Calculated properties

Q: What does PET-OMat-S (machine-learned potential) give for Ba1 Ca2 Zn2 (Cmmm)?
A: The formation energy is -0.20 eV/atom.

Q: What does r2SCAN give for CsRbS (R-3m)?
A: The lowest optical phonon at the zone centre (negative if imaginary) is 40.83 cm⁻¹, the mean lattice thermal conductivity at 300 K is 1.254 W/(m K), the lattice thermal conductivity across the c axis at 300 K is 1.261 W/(m K), the lattice thermal conductivity along the c axis at 300 K is 1.239 W/(m K) and the mean lattice thermal conductivity at 300 K with a single isotope of each element is 1.255 W/(m K).

Q: What does PBEsol give for C6 Pb1 Si3 (Cm) (pressure: 10 GPa)?
A: The density of states within about 0.2 eV of the Fermi level is 0.184 states/eV per atom.

Q: What does OFR2 give for Cu1 Ir2 Ru1 (P4/mmm)?
A: The volume is 13.3 Å³/atom.

Task: estimate the r2SCAN result for Rb2CaCd2O4 (C2/m).
Answer: electron effective mass 0.43 m_e

Q: What does PBEsol give for FeMn4 (I4/m) (on the lattice of FeNi4)?
A: The mean distance to the nearest neighbour is 2.436 Å and the mean distance from the Mn site to its 12 nearest neighbours is 2.463 Å.

Q: What does PET-OMat-S (machine-learned potential) give for Cd2 Hg2 S5 Zn1 (I-4m2) (-1.5% (001) biaxial strain, out-of-plane dimension fixed)?
A: The lowest optical phonon at the zone centre (negative if imaginary) is 26.51 cm⁻¹.

Task: estimate the MACE-MPA-0 (machine-learned potential) result for Al2 Ga1 La1 Zn1 (Imm2).
Answer: formation energy -0.46 eV/atom